First-principles data

r2SCAN meta-GGA gives cubic gallium arsenide (GaAs) in F-43m (uniaxial deformation normal to the (100) planes, Poisson effect suppressed) a ρv² of the slowest elastic wave at 27% elongation of 9.0 GPa. r2SCAN meta-GGA predicts that cubic indium phosphide (InP) in F-43m (uniaxial deformation normal to the (111) planes, Poisson effect suppressed) has a ρv² of the slowest elastic wave at 15% elongation of 9.0 GPa. DFT (PBEsol) predicts that cubic iron (Fe) in Im-3m (tensile loading in the [111] direction, uniaxial stress state) (remark: past the first instability in PBEsol) has a ρv² of the slowest elastic wave at 25% elongation of -4.6 GPa. r2SCAN meta-GGA gives cubic tantalum (Ta) in Im-3m (under hydrostatic tension) (remark: past the first instability in r2SCAN) a smallest elastic wave modulus under an average linear strain of 8% of 20.7 GPa and a smallest elastic wave modulus under an average linear strain of 14% of 7.3 GPa. r2SCAN meta-GGA predicts that cubic molybdenum (Mo) in Im-3m (tensile loading in the [221] direction, uniaxial stress state) has a ρv² of the slowest elastic wave at 15% elongation of 51.3 GPa and a ρv² of the slowest elastic wave at 20% elongation of 35.4 GPa. r2SCAN meta-GGA predicts that monoclinic hafnium oxide (HfO2) in P21/c (baddeleyite cell with a < b < c and monoclinic angle 100°, compressed in the [010] direction, free to deform laterally and in shear) has a smallest eigenvalue ρv² of the acoustic tensor under 8% compressive strain of 63.0 GPa and a smallest eigenvalue ρv² of the acoustic tensor under 9% compressive strain of 52.5 GPa. r2SCAN meta-GGA predicts that GaN in P63mc (wurtzite structure, in compression along [2-1-10], other stresses relaxed) (remark: past the first instability in r2SCAN) has a smallest eigenvalue ρv² of the acoustic tensor under 16% compressive strain of -5.4 GPa and a smallest eigenvalue ρv² of the acoustic tensor under 26% compressive strain of -117.0 GPa. r2SCAN meta-GGA gives cubic tungsten (W) in Im-3m (uniaxial tension along [111] superimposed on a constant hydrostatic tensile stress of 2 GPa, other stress components relaxed, stress and strain relative to the hydrostatic state) a ρv² of the slowest elastic wave at 22.5% elongation of 36.5 GPa. r2SCAN meta-GGA gives hexagonal silicon carbide (SiC) in P63mc (4H, relaxed (pure) shear in the (11-20)[0001] system) a minimum acoustic wave modulus ρv_min² (21% shear strain) of 82.7 GPa and a minimum acoustic wave modulus ρv_min² (31.5% shear strain) of 16.0 GPa. r2SCAN meta-GGA predicts that orthorhombic nickel monosilicide (NiSi) in Pnma (MnP-type cell with c > a > b, [010] shear loading on (100), otherwise stress-free) has a minimum acoustic wave modulus ρv_min² (10.5% shear strain) of 19.9 GPa. r2SCAN meta-GGA predicts that cubic copper (Cu) in Fm-3m (under (111)[-1-12] shear, all other stress components relaxed) has a minimum acoustic wave modulus ρv_min² (7% shear strain) of 11.7 GPa and a minimum acoustic wave modulus ρv_min² (10.5% shear strain) of 4.2 GPa. r2SCAN meta-GGA gives SiO2 in P3121 (α-quartz structure, in shear on (01-11) along [2-1-10], other stresses relaxed) (remark: the indices depend on the axes' setting, which may be turned 180° about c from the usual one) a minimum acoustic wave modulus ρv_min² (28% shear strain) of 19.9 GPa. r2SCAN meta-GGA gives RuAl in Pm-3m (under a constant hydrostatic pressure of 4 GPa, in shear on (110) along [001], other stresses relaxed, stress and strain counted from the hydrostatic state) (remark: run without spin, though a magnetic state lies lower at the highest stress) a minimum acoustic wave modulus ρv_min² (14% shear strain) of 61.4 GPa and a minimum acoustic wave modulus ρv_min² (17.5% shear strain) of 42.6 GPa. r2SCAN meta-GGA gives cubic rhodium (Rh) in Fm-3m ([100] tensile test at a constant confining pressure of 8 GPa, other stresses relaxed, stress and strain measured from the hydrostatically compressed state) (remark: run without spin, though a magnetic state lies lower at the highest stress; past the first instability in r2SCAN) a ρv² of the slowest elastic wave at 12.5% elongation of 69.0 GPa, a ρv² of the slowest elastic wave at 15% elongation of 40.4 GPa and a ρv² of the slowest elastic wave at 25% elongation of 12.9 GPa. r2SCAN+rVV10 gives hexagonal boron nitride (BN) in P63/mmc (layered hexagonal structure, in tension along [0001], other stresses relaxed) a ρv² of the slowest elastic wave at 12.5% elongation of -0.1 GPa. r2SCAN meta-GGA predicts that LiNbO3 in R3c (LiNbO3-type structure, in tension along [10-11], other stresses relaxed) (remark: the structure may change to another form before the highest stress; past the first instability in r2SCAN) has a ρv² of the slowest elastic wave at 10% elongation of -10.3 GPa and a ρv² of the slowest elastic wave at 17.5% elongation of -19.1 GPa.